Computed values

Formula & Space group & Case & Method & V/N [Å3/atom] \\
\hline
Y2PdGe & Amm2 & - & vdW-DF & 24 \\
La6Cu3Ni & Amm2 & +1% uniaxial strain along [010] & PBEsol & 25 \\
LuZrTi$_{2}$P$_{2}$ & I4mm, #107 & (001) plane strained biaxially by +1.5% & PBEsol & 17 \\
Bi2Te2Se & C2/m & - & HSE06+D3(BJ) & 31 \\
IrCuGa4 & P4/mmm & - & OFR2 & 16 \\
SrCaPt$_{2}$Zn & Imm2, #44 & - & r2SCAN+rVV10 & 22 \\
PdAuNiSn$_{2}$ & P3m1, #156 & - & r2SCAN & 18 \\
BaSr$_{2}$CaTa$_{2}$O$_{9}$ & P$\bar{3}$m1, #164 & - & PBEsol & 14 \\
Ag$_{2}$CuAsO$_{4}$ & P1, #1 & - & SevenNet-0 (machine-learned potential) & 14 \\
GaAl6P3As4 & C2/m & - & HSE06 & 17 \\
Ru$_{4}$NiPdAl$_{4}$ & Amm2, #38 & - & HSE06 & 13 \\
Pb$_{4}$SnSe$_{2}$Te$_{3}$ & R3m, #160 & - & MACE-MPA-0 (machine-learned potential) & 33 \\
SrMgOTe & P6$_{3}$mc, #186 & - & HSE06 & 25 \\
Ge$_{2}$Si & Imma, #74 & - & PBEsol & 22 \\
MgGaAlSeS$_{2}$Te & P1, #1 & - & LDA & 24 \\
NiPdAu$_{2}$Sb$_{8}$ & I4/mmm, #139 & - & BEEF-vdW & 26 \\